vanadium mononitride (space group #187), rhenium impurity atoms dissolved, element-rich limits at μ_i = μ_i(pure element) or where a vacancy formation energy reaches zero, other compounds neglected by optB86b-vdW on r2SCAN geometries (remark: not checked against measurements; this route is in doubt) → activation energy for interstitial diffusion at equilibrium under V-rich conditions, referenced to the most stable site 11.74 eV, activation energy for interstitial diffusion at equilibrium under N-rich conditions, referenced to the most stable site 14.47 eV
tungsten carbide (space group #187), iridium impurity atoms dissolved, element-rich limits at μ_i = μ_i(pure element) or where a vacancy formation energy reaches zero, other compounds neglected by r²SCAN (remark: not checked against measurements) → activation energy for interstitial diffusion at equilibrium under W-rich conditions, referenced to the most stable site 10.65 eV, activation energy for interstitial diffusion at equilibrium under C-rich conditions, referenced to the most stable site 11.11 eV
niobium mononitride (space group #187), iron impurity atoms dissolved, element-rich limits at μ_i = μ_i(pure element) or where a vacancy formation energy reaches zero, other compounds neglected by RPBE on r2SCAN geometries (remark: not checked against measurements) → activation energy for interstitial diffusion at equilibrium under Nb-rich conditions, referenced to the most stable site 6.53 eV, activation energy for interstitial diffusion at equilibrium under N-rich conditions, referenced to the most stable site 8.44 eV
rhodium silicide (space group #62), magnesium impurity atoms dissolved, element-rich limits at μ_i = μ_i(pure element) or where a vacancy formation energy reaches zero, other compounds neglected by optB86b-vdW on r2SCAN geometries (remark: not checked against measurements) → activation energy for interstitial diffusion at equilibrium under Rh-rich conditions, referenced to the most stable site 3.53 eV, activation energy for interstitial diffusion at equilibrium under Si-rich conditions, referenced to the most stable site 3.01 eV
titanium (space group #194), iridium impurity atoms dissolved by optB86b-vdW on r2SCAN geometries (remark: the same calculation in r2SCAN missed its lab check) → equilibrium interstitial diffusion activation energy Q, measured from its lowest-energy site 1.83 eV
molybdenum mononitride (space group #62), cadmium impurity atoms dissolved, element-rich limits at μ_i = μ_i(pure element) or where a vacancy formation energy reaches zero, other compounds neglected by RPBE on r2SCAN geometries (remark: not checked against measurements; the perfect host can distort, which makes this less sure; this route is in doubt) → activation energy for interstitial diffusion at equilibrium under Mo-rich conditions, referenced to the most stable site 9.70 eV, activation energy for interstitial diffusion at equilibrium under N-rich conditions, referenced to the most stable site 10.14 eV
zirconium monocarbide (space group #225), tungsten impurity atoms dissolved, element-rich limits at μ_i = μ_i(pure element) or where a vacancy formation energy reaches zero, other compounds neglected by PBEsol on r2SCAN geometries (remark: not checked against measurements) → activation energy for interstitial diffusion at equilibrium under Zr-rich conditions, referenced to the most stable site 9.33 eV, activation energy for interstitial diffusion at equilibrium under C-rich conditions, referenced to the most stable site 10.30 eV
tantalum mononitride (space group #187), gallium impurity atoms dissolved, element-rich limits at μ_i = μ_i(pure element) or where a vacancy formation energy reaches zero, other compounds neglected by r²SCAN (remark: not checked against measurements) → activation energy for interstitial diffusion at equilibrium under Ta-rich conditions, referenced to the most stable site 9.22 eV, activation energy for interstitial diffusion at equilibrium under N-rich conditions, referenced to the most stable site 11.87 eV
titanium disilicide (space group #63), manganese impurity atoms dissolved, element-rich limits at μ_i = μ_i(pure element) or where a vacancy formation energy reaches zero, other compounds neglected by PBEsol on r2SCAN geometries (remark: not checked against measurements) → activation energy for interstitial diffusion at equilibrium under Ti-rich conditions, referenced to the most stable site 4.76 eV, activation energy for interstitial diffusion at equilibrium under Si-rich conditions, referenced to the most stable site 4.55 eV
cobalt disilicide (space group #225), cadmium impurity atoms dissolved, element-rich limits at μ_i = μ_i(pure element) or where a vacancy formation energy reaches zero, other compounds neglected by RPBE on r2SCAN geometries (remark: not checked against measurements) → activation energy for interstitial diffusion at equilibrium under Co-rich conditions, referenced to the most stable site 3.83 eV, activation energy for interstitial diffusion at equilibrium under Si-rich conditions, referenced to the most stable site 3.21 eV
ruthenium monosilicide (space group #221), cadmium impurity atoms dissolved, element-rich limits at μ_i = μ_i(pure element) or where a vacancy formation energy reaches zero, other compounds neglected by optB86b-vdW on r2SCAN geometries (remark: not checked against measurements; this route is in doubt) → activation energy for interstitial diffusion at equilibrium under Ru-rich conditions, referenced to the most stable site 8.85 eV, activation energy for interstitial diffusion at equilibrium under Si-rich conditions, referenced to the most stable site 8.25 eV
trimolybdenum silicide (space group #223), manganese impurity atoms dissolved, element-rich limits at μ_i = μ_i(pure element) or where a vacancy formation energy reaches zero, other compounds neglected by RPBE on r2SCAN geometries (remark: not checked against measurements) → activation energy for interstitial diffusion at equilibrium under Mo-rich conditions, referenced to the most stable site 5.54 eV, activation energy for interstitial diffusion at equilibrium under Si-rich conditions, referenced to the most stable site 5.65 eV
zirconium diboride (space group #191), niobium impurity atoms dissolved, element-rich limits at μ_i = μ_i(pure element) or where a vacancy formation energy reaches zero, other compounds neglected by RPBE on r2SCAN geometries (remark: not checked against measurements; may not be converged with the cell's size; this route is in doubt) → activation energy for interstitial diffusion at equilibrium under Zr-rich conditions, referenced to the most stable site 13.36 eV, activation energy for interstitial diffusion at equilibrium under B-rich conditions, referenced to the most stable site 16.35 eV
zirconium mononitride (space group #225), rhenium impurity atoms dissolved, element-rich limits at μ_i = μ_i(pure element) or where a vacancy formation energy reaches zero, other compounds neglected by optB86b-vdW on r2SCAN geometries (remark: not checked against measurements) → activation energy for interstitial diffusion at equilibrium under Zr-rich conditions, referenced to the most stable site 6.77 eV, activation energy for interstitial diffusion at equilibrium under N-rich conditions, referenced to the most stable site 9.59 eV